Calculated properties

slab model of the orthorhombic Pca21 HfO₂ (010) surface (free-standing, 2 cation layers), polar c axis, 2 O replaced with F (2 F per O) on each face of a 26 Å² surface cell by r2SCAN+rVV10 (remark: not checked against measurements; it may have no barrier to the lower form; only metastable) => σ_surf along the 5.04 Å cell vector (tension-positive convention) -0.86 N/m, tension-positive surface stress at right angles to the cell's 5.04 Å side 0.10 N/m, absolute off-diagonal component of the surface stress tensor, with one axis along the 5.04 Å cell edge 0.00 N/m